* Pd₂Ga₂Al, film, in (101̄0) orientation,, roughly 11 angstroms thick, using the ordered phase's crystallographic axes, outermost gallium atoms replaced by tin: DFT (PBEsol) average nearest-neighbour interatomic distance 2.514 Å, z_max − z_min of the atomic positions 10.19 Å, distance from a substituted site to the nearest host atom in the film 2.561 Å
* La₄SiAs₂Se (space group P2/m), P replacing Si (P_Si), sublattice concentration 1/4: r2SCAN+SOC (remark: doubtful: it includes the strain energy of another functional's geometry) substitutional energy -2.46 eV
* Tl3SCl (space group C2/m), neutral Tl interstitial, 30-atom cell, from the pure elements: HSE06 hybrid DFT (remark: doubtful: it includes the strain energy of another functional's geometry) formation energy 1.26 eV
* Hf₂PtNiSi₂ (space group R3m): HISS bulk elastic modulus 176 GPa